DFT results

At the transition-state theory on optB88-vdW//r2SCAN+rVV10 level, the reaction Hf(NMe2)4 → C8H23HfN4* + H* (by C-H scission; Hf(NMe2)4 = tetrakis(dimethylamido)hafnium) at a full inhibitor layer of octylphosphonic acid (bound by OctPO3H2 → PC8H18O3* + ½ H2; 5.4 per nm²) on clean (110) facet of W (at a gas pressure of 10 Pa, in a 1.48 nm² simulation cell) (remark: not checked against measurements; a surface atom is drawn up, over an unknown barrier; from a constrained structure, not a true saddle; its electronic state is in doubt; with estimated vibrations) shows a log10 of the rate constant of the reaction from the adsorbed state in s⁻¹ (250 °C) of -116.6.
According to transition-state theory on rev-vdW-DF2//r2SCAN+rVV10, the reaction [C5H7N2]* + Ru(tmm)(CO)3 → [C5H7N2]Ru(tmm)(CO)2* + CO (Ru(tmm)(CO)3 = tricarbonyl(trimethylenemethane)ruthenium) at a full inhibitor layer of 1,3-dimethylimidazol-2-ylidene (bound by IMe → C5H7N2* + ½ H2; 3.4 per nm²) on clean (100) surface of TiN (at a gas pressure of 10 Pa, in a 1.78 nm² simulation cell) (remark: not checked against measurements; from a constrained structure, not a true saddle; its electronic state is in doubt; with estimated vibrations) has a log10 of the rate constant of the reaction from the adsorbed state in s⁻¹ (250 °C) of -27.9.
According to transition-state theory on optB88-vdW//r2SCAN+rVV10, the reaction [C6H6N]* + Si(OH)(OtBu)3 → OH* + [C6H6N]Si(OtBu)3* (Si(OH)(OtBu)3 = tris(tert-butoxy)(hydroxy)silane) at a full inhibitor layer of aniline (bound by aniline → C6H6N* + ½ H2; 1.9 per nm²) on clean (0001) facet of Ru (at a gas pressure of 10 Pa, in a 1.57 nm² simulation cell) (remark: not checked against measurements; an unconfirmed saddle; with estimated vibrations) has a log10 of the rate constant of the reaction from the adsorbed state in s⁻¹ (250 °C) of 0.9.
At the transition-state theory on HSE06-D3(BJ)//r2SCAN+rVV10 level, the reaction Ru(tmm)(CO)3 → Ru(tmm)(CO)2* + CO (Ru(tmm)(CO)3 = tricarbonyl(trimethylenemethane)ruthenium) at a full inhibitor layer of (dimethylamino)trimethylsilane (bound by SiMe3(NMe2) + H* → SiC3H9* + C2H7N; 2.7 per nm²), less one molecule per cell, on Mo native oxide, modeled as a-MoO$_3$ with 4.1 OH/nm² (at a gas pressure of 10 Pa, in a 1.46 nm² simulation cell) (remark: not checked against measurements; a structure isn't fully relaxed; from a constrained structure, not a true saddle; one patch of a glass that a learned potential made; with estimated vibrations) shows a log10 of the rate constant of the reaction from the adsorbed state in s⁻¹ (250 °C) of -6.0.
According to transition-state theory on optB88-vdW//r2SCAN+rVV10, the reaction [C6H6N]* + GaCl3 → Cl* + [C6H6N]GaCl2 at a full inhibitor layer of aniline (bound by aniline + OH* → C6H6N* + H2O; 4.2 per nm²), less one molecule per cell, on amorphous HfO2 with 6.7 OH per nm² (1.19 nm² cell, gas at 10 Pa) (remark: not checked against measurements; from a constrained structure, not a true saddle; one patch of a glass that a learned potential made; with estimated vibrations) has a log10 of the rate constant of the reaction from the adsorbed state in s⁻¹ (250 °C) of 7.5.
According to transition-state theory on rev-vdW-DF2//r2SCAN+rVV10, the reaction Ru(chd)(CO)2* + H2 → Ru(chd)(CO)(H2)* + CO on β-Si3N4(0001) with 6.0 OH and 6.0 NH per nm², carrying the product of Ru(chd)(CO)3 → Ru(chd)(CO)2* + CO (at a gas pressure of 10 Pa, in a 1.50 nm² simulation cell) (remark: not checked against measurements; the reference surface relaxed to a lower form; the slab has a lower form; with estimated vibrations) has a log10 of the rate constant of the reaction from the adsorbed state in s⁻¹ (250 °C) of -5.1.
According to transition-state theory on optB88-vdW//r2SCAN+rVV10, the reaction MoCl5 → MoCl4* + Cl* at a full inhibitor layer of benzoic acid (bound by PhCOOH + OH* → C7H5O2* + H2O; 4.5 per nm²), less one molecule per cell, on a-Al$_2$O$_3$ slab with 7.2 surface OH per nm² (at a gas pressure of 10 Pa, in a 1.11 nm² simulation cell) (remark: not checked against measurements; from a constrained structure, not a true saddle; one patch of a glass that a learned potential made; the slab has a lower form; with estimated vibrations) has a log10 of the rate constant of the reaction from the adsorbed state in s⁻¹ (400 °C) of 1.3.
At the transition-state theory on ωB97M-V//r2SCAN+rVV10 level, the reaction O-[C5H13O2Si]* + MoO2Cl2 → O-MoO2Cl* + [C5H13O2Si]Cl at a full inhibitor layer of trimethoxy(propyl)silane (bound by Si(nPr)(OMe)3 + H* → SiC5H13O2* + CH4O; 2.0 per nm²) on amorphous WO$_3$, OH coverage 4.1 nm⁻² (native WOx model) (at a gas pressure of 10 Pa, in a 1.46 nm² simulation cell) (remark: not checked against measurements; an unconfirmed saddle; one patch of a glass that a learned potential made; with estimated vibrations) shows a log10 of the rate constant of the reaction from the adsorbed state in s⁻¹ (400 °C) of -1.8.